Computed values

BN [F-43m], Na at an interstitial site, charge +1, no free-carrier scattering; PBEsol (partly with r2SCAN force constants) + T-matrix and Boltzmann transport (remark: the same calculation in r2SCAN missed its lab check on dopants that give free carriers; the defect's scattering is probably a little low); concentration of defects at which the phonon thermal conductivity at room temperature falls by 10%: 3.1e+18 cm⁻³; concentration of defects at which the phonon thermal conductivity at room temperature falls by 50%: 4.6e+19 cm⁻³
removal of one chlorine atom from an isolated TiH$_{3}$Cl molecule to leave TiH$_{3}$; CCSD(T)//ωB97X-D3(BJ) (remark: not checked against measurements); bond cleavage energy at 0 K: 4.56 eV
gas-phase dissociation InMe2Et → InMeEt + CH3; B2GP-PLYP-D3(BJ)//ωB97X-D3(BJ) (remark: not checked against measurements); bond cleavage energy at 0 K: 2.60 eV
amorphous SiO$_{2}$ with 4.1 OH per 100 Å² of surface, WCl5 adsorbed on a full inhibitor layer of (dimethylamino)trimethylsilane (bound by SiMe3(NMe2) + H* → SiC3H9* + C2H7N; 2.8 per nm²), 1.45 nm² cell; transition-state theory on optB88-vdW//r2SCAN+rVV10 (remark: not checked against measurements; one patch of a glass that a learned potential made; the slab has a lower form; with estimated vibrations); log10 of the first-order rate constant for molecular desorption in s⁻¹ at 250 °C: 11.0; log10 of the first-order rate constant for molecular desorption in s⁻¹ at 400 °C: 12.3; log10 of the first-order rate constant for molecular desorption in s⁻¹ at 550 °C: 13.1
the aqueous cleavage of the Si-O bond of Si(OH)3-OSiH3 (a cluster model of SiO2) by HF with H3PO4, 3 further explicit waters, etchant at 1 mol/L, its parts already together, associative path; LC-ωPBE-D3(BJ)/SMD//B3LYP-D4 (remark: this method missed its lab check); Δ‡G at 25 °C (greatest increase from the reactants or any preceding local minimum): 52.8 kJ mol⁻¹; log10(k$_{Eyring}$/s⁻¹) per bond at 25 °C with 1 mol/L pre-associated etchant: 3.5
β-phase ZrF$_{4}$(-111), reaction Zr(CH3)3* + F* → Zr vacancy + ZrF(CH3)3(g) at a top Zr atom (originally bonded to 6 F), 1.80 nm² cell; rev-vdW-DF2//r2SCAN+rVV10 (remark: not checked against measurements); desorption energy of the etching product: 1.34 eV
chlorine-covered silicon (001)-2×1 surface with its in-plane lattice parameter changed by −1.5%, reaction SiH4(g) + Cl* → H* + SiH3Cl(g) (exchange with a surface group; the two bonds swap partners) at a surface Si atom, 2.29 nm² cell; transition-state theory on RPBE//r2SCAN+rVV10 (remark: not checked against measurements); log10(rate/s⁻¹) per free site from the gas at 1 Torr, 400 °C: -14.0; log10(rate/s⁻¹) per free site from the gas at 1 Torr, 600 °C: -10.1; log10(rate/s⁻¹) per free site from the gas at 1 Torr, 800 °C: -7.6; log10(rate/s⁻¹) per free site from the gas at 1 Torr, 1000 °C: -5.8
Si-terminated HfSi(210) slab with SiN(CH$_{3}$)$_{2}$ adsorbed (bulk axes b < c < a); optB88-vdW//rev-vdW-DF2 (remark: the same calculation in rev-vdW-DF2 missed its lab check); ΔE$_{form}$ (ref. CH$_{4}$(g), NH$_{3}$(g), SiH$_{4}$(g), H$_{2}$(g)): 0.58 eV
gas-phase reaction Zn(SMe)2 → Zn(SMe) + SMe; r2SCAN-D4//PBE0-D3(BJ) (remark: not checked against measurements); bond dissociation enthalpy at 298 K: 309.6 kJ mol⁻¹
CH$_{3}$CHC(O)CHCCHCHCH adsorbed on the Ru(0001) surface; optB88-vdW//rev-vdW-DF2 (remark: the same calculation in rev-vdW-DF2 missed its lab check); E$_{form}$ (ref. CH$_{4}$(g), H$_{2}$O(g), H$_{2}$(g)): 6.10 eV
an N dangling bond (backed by two Si and one Ga) near the interface of Si3N4 on the polar faces of GaN, 1.1 Å into the amorphous Si3N4 from interface 1, the Ga face, (0001), of GaN against Si3N4, total charge 0, reaction: N• + H2 → N-H + H; HSE06 (remark: one path at one site in one model; the released atom ends up bonded, not free; an end point may not be fully relaxed; more than one step, with one saddle converged; not checked against measurements); activation energy of the forward reaction: 0.19 eV
gaseous Ga(OMe)2, name: dimethoxogallium; ωB97X-D3(BJ); Hirshfeld charge of the gallium atom: 0.48 e; stockholder (Hirshfeld) charge per MeO ligand: -0.24 e; Hirshfeld ρ$_{s}$(Ga): 0.69; net Hirshfeld spin per methoxy fragment: 0.15
aqueous conversion of [Co(C2F3O2)(H2O)5]⁺ (octahedral, quartet, ligand bound by 1 carboxyl O) to [Co(C2F3O2)(H2O)4]⁺ (octahedral, quartet, ligand bound by 2 carboxyl O), balanced by liquid water; ligand, in any protonation state: trifluoroacetate; PBE0-D3(BJ)/SMD//B3LYP-D4 with no outer waters (remark: not checked against measurements); standard-state Gibbs free energy change (25 °C): 9.2 kJ mol⁻¹
HfZrO$_{4}$ [Pc], H at an interstitial site neighboring an O vacancy, polar orthorhombic phase, Hf and Zr in alternate (001) planes, charge -2, spin 1/2, on the O site with 1 Hf and 2 Zr at a mean 2.11 Å, about C1 symmetry, nucleus: O with 1 Hf at 2.09 Å and 2 Zr at 2.10 to 2.13 Å, 3.59 Å from the atom with the most spin; HSE06; atomic p spin population ρ$_{p}$ (PAW sphere): 0.014 electrons
bulk GaAs (F-43m) in which 1.56% of the gallium sites are occupied by magnesium (impurity density 3.4×10²⁰ cm⁻³), periodic array of neutral dopants, at the undoped r2SCAN lattice, no spin-orbit coupling; r2SCAN (remark: not checked against measurements); penetration of the Fermi level into the valence band of the impurity-free host with as many holes in a uniform negative background: 0.143 eV
bare Al(100), recoil ejection of Al from the surface, kick 50° from the outward normal at a random open azimuth to the Al atom, which has 8 Al-Al bonds to the surface and is outermost, 1.27 nm² cell at 0 K, one trajectory after a recoil of 7.923 eV; r2SCAN molecular dynamics; increase in potential energy at t = 10.91 fs: 0.65 eV; increase in potential energy at t = 21.13 fs: 1.10 eV; increase in potential energy at t = 31.61 fs: 1.12 eV; increase in potential energy at t = 42.28 fs: 1.55 eV; increase in potential energy at t = 54.71 fs: 2.08 eV; increase in potential energy at t = 66.2 fs: 2.48 eV
MoF surface species on a Mo$_{5}$Si$_{3}$(110) slab with silicon termination; optB88-vdW//rev-vdW-DF2 (remark: the same calculation in rev-vdW-DF2 missed its lab check); formation energy with Mo(s), HF(g) and H$_{2}$(g) as reference states: -0.47 eV
reaction NH* + O* → OH* + N* on Si-terminated C54-TiSi2(111); harmonic transition-state theory on optB88-vdW//rev-vdW-DF2 (remark: the same calculation in rev-vdW-DF2 missed its lab check on barriers); log10 of the forward rate constant in s⁻¹ at 200 °C, per site at unit coverages: 8.1; log10 of the forward rate constant in s⁻¹ at 300 °C, per site at unit coverages: 9.0; log10 of the forward rate constant in s⁻¹ at 400 °C, per site at unit coverages: 9.6; log10 of the reverse rate constant in s⁻¹ at 300 °C, per site at unit coverages: 11.9
MgO [Fm-3m], C at the O position, charge +2, spin 1, about C2v symmetry, nucleus: O with 6 Mg at 2.09 to 2.16 Å, 2.78 Å from the atom with the most spin, mean of 4 alike; r2SCAN on HSE06 geometries (remark: this charge is never the stable one); Voronoi spin population of the atom: 0.028 electrons
bromellite (BeO), H at the O position, charge -1, H relaxed off the site, like an interstitial beside a vacancy; PBEsol; hydrogen–beryllium separation (2 closest Be atoms neighbouring H or its initial position): 1.38 angstrom; spring constant for stretching between hydrogen and each of the 2 closest beryllium atoms adjacent to it or to its initial position: 7.3 eV/Å²; d(H–Be) for the 3rd closest Be neighboring H or its starting site: 1.59 angstrom; radial force constant for the 3rd shortest H–Be contact (counting Be atoms neighbouring H or its unrelaxed site): 0.2 eV/Å²; hydrogen–oxygen separation (2 closest O atoms neighbouring H or its initial position): 2.01 angstrom; spring constant for stretching between hydrogen and each of the 2 closest oxygen atoms adjacent to it or to its initial position: 4.2 eV/Å²
Cl–H bond scission in adsorbed HCl to give adatoms on nitrogen-precovered Mo(110) (8.0 N atoms/nm²), 1.12 nm² cell; optB88-vdW//rev-vdW-DF2 (remark: not checked against measurements; an adsorbed state may be short-lived); reaction energy with each species adsorbed separately: -1.00 eV
Cu [Fm-3m], Ru solute atom at the (111) surface, unreconstructed, with the B step (close-packed, with a triangular microfacet), on the vicinal (332) surface with terraces 11.7 Å wide, one Ru per 7.6 Å of step; RPBE on rescaled PBEsol geometries (remark: not checked against measurements; relaxed with another moment than this method's); step binding energy (most stable step site vs. most stable terrace site, positive if the step is favored): 0.28 eV; change in step energy per unit length on moving Ru from the terrace to the step: -36 meV/Å; log10 of the step-to-terrace site occupancy ratio (most stable site of each, dilute Boltzmann estimate at 25 °C): 4.7; log10 of the step-to-terrace site occupancy ratio (most stable site of each, dilute Boltzmann estimate at 200 °C): 3.0; log10 of the step-to-terrace site occupancy ratio (most stable site of each, dilute Boltzmann estimate at 400 °C): 2.1
thermal ALD of WSi2 on Si-terminated tetragonal WSi2(112) from WBr5, then Si3H8, doses: 10 Pa for 2 s then 100 Pa for 10 s, with 5 s purges; a mean-field microkinetic model on RPBE//rev-vdW-DF2 (worse than guessing on published processes) (remark: this model missed its lab check; growth from the precursor alone may be false; some by-products' volatility is assumed; saturation is unsure, as dense layers rebuild the surface; unlimited, CVD-like growth from an endless supply of gas, off the film's composition); net Si GPC at 400 °C: 0.00 atoms/nm²; net W GPC at 400 °C: 0.67 atoms/nm²
P21/c Hf$_{0.5}$Zr$_{0.5}$O$_{2}$ with 6.25% of the cations replaced by Sn, stress-free, one quasi-random Hf15Zr15Sn2O64 cell; HSE06 (remark: not checked against measurements); shortest cell edge in the pseudocubic setting: 5.137 angstrom; median of the three pseudocubic lattice parameters: 5.172 angstrom; largest of the three pseudocubic cell lengths: 5.325 angstrom
a-Si$_{3}$N$_{4}$ slab terminated by NH$_{2}$ (4.3 nm⁻²) and NH (4.3 nm⁻²), reaction C6H4N3* + H2 → benzotriazole + H* at a full inhibitor layer of benzotriazole (bound by benzotriazole + NH2* → C6H4N3* + NH3; 3.4 per nm²), 1.16 nm² cell; HSE06-D3(BJ)//r2SCAN+rVV10 (remark: r2SCAN+rVV10 missed its lab check on layers' densities and losses; its edge-sharing tetrahedra may be unusually reactive; one patch of a glass that a learned potential made; the slab has a lower form); activation energy E$_{a}$ referenced to the adsorbed state: 2.33 eV; transition-state energy relative to the separated reactants: 2.19 eV; E(adsorbed products) − E(separated reactants): 0.13 eV; reaction energy to the fully separated products, referenced to the separated reactants: 1.19 eV; energy cost of desorbing the volatile by-product: 1.07 eV
low-density amorphous InGaZnO$_{4}$ (4.75 g/cm³), O atom (bonded to 1 In, 2 Ga and 1 Zn; 3.13 Å from the defect) at an O vacancy (charge 0; the missing O was bonded to 1 In, 1 Ga and 2 Zn; nearest metals Zn at 2.1 Å, Ga at 2.2 Å, In at 2.3 Å, Zn at 2.4 Å and Zn at 3.0 Å); r2SCAN (remark: not checked against measurements; a learned potential made the glass; with the core hole its sign may differ); O 1s binding energy shift without final-state effects, relative to the O average in the defect-free film: 0.10 eV; ΔE$_{B}$(O 1s, initial state) with respect to the same site in the defect-free cell: -0.20 eV
fluorinated wurtzite ZnO (10-10) surface with an F coverage of 11.9 nm⁻², ligand transfer F* + HI → I* + HF, which hands I to a top Zn atom (originally bonded to 4 F and 1 O), 1.34 nm² cell; RPBE//r2SCAN+rVV10 (remark: r2SCAN+rVV10 missed its lab check on barriers; the surface is metastable, as it has a lower form); activation energy E$_{a}$, referenced to the adsorbed state: 0.18 eV; transition-state energy relative to the separated reactants: 0.51 eV; reverse barrier from the adsorbed products: 0.84 eV; effective activation energy E$_{a}$,eff (largest uphill climb from any state to a later one, desorption included): 0.51 eV
aqueous cleavage of the Si-As bond of Si(OH)3-AsH2 (a cluster model of arsenic-doped silicon) by water, 3 further explicit waters, in pure water, an alternative to the lowest path found, associative path; LC-ωPBE-D3(BJ)/SMD//B3LYP-D4 (remark: this method missed its lab check); Δ‡G at 25 °C (greatest increase from the reactants or any preceding local minimum): 79.6 kJ mol⁻¹
reaction Ni(tmeda)Cl2(g) + 2 SiH3N(CH3)2(g) → NiSi(s) + tmeda(g) + 2 CH3NCH2(g) + SiCl2(g) + 4 H2(g), tmeda: tetramethylethylenediamine; ωB97M(2) with measured sublimation enthalpies and rev-vdW-DF2's formation energy of the solid (remark: the same calculation in ωB97M-V missed its lab check); enthalpy change of the reaction at 298 K: 3.05 eV
gas-phase reaction BiH2Et → BiH + C2H6; ωB97M-V//PBE0-D3(BJ) (remark: not checked against measurements; spin-orbit coupling is treated only roughly); enthalpy of reaction at 298 K: -27.2 kJ mol⁻¹; Gibbs energy change on reaction at 298 K and 1 bar: -62 kJ mol⁻¹; Gibbs energy change on reaction at 500 K and 1 bar: -86 kJ mol⁻¹; Gibbs energy change on reaction at 700 K and 1 bar: -109 kJ mol⁻¹
alpha-As2Te3 [C2/m], Na on As's site, on the 4i site with 3 Te neighbours at a mean 2.66 Å; DD-RSH-CAM; shortest Na–Te separation, defect charge 0: 3.14 angstrom; Na dopant offset from the lattice site at q = 0: 0.66 angstrom; shortest Na–Te separation, defect charge -2: 3.06 angstrom; Na dopant offset from the lattice site at q = -2: 0.80 angstrom
a-In-Ga-O (cation ratio In:Ga = 1:5), Ga atom (neighbours O at 1.80, 1.85 and 1.87 Å; nearest metal Ga at 2.90 Å; 1.66 Å from the defect) at an O vacancy (charge +1; the missing O was bonded to 3 Ga; nearest metals Ga at 1.7 Å, Ga at 1.9 Å, Ga at 2.2 Å, Ga at 3.4 Å and Ga at 3.5 Å); HSE06 on r2SCAN geometries (remark: not checked against measurements; a learned potential made the glass; this method's Ga and In couplings were 30 to 70% too small in two measured radicals; the isotropic part lacks core polarization; this form is never the stable one in HSE06); isotropic hyperfine parameter for ⁶⁹Ga: 944 MHz; smallest-magnitude ⁶⁹Ga A-tensor principal value: 891 MHz; intermediate-magnitude principal value of the ⁶⁹Ga hyperfine tensor: 896 MHz; largest-magnitude principal value of the ⁶⁹Ga hyperfine tensor: 1044 MHz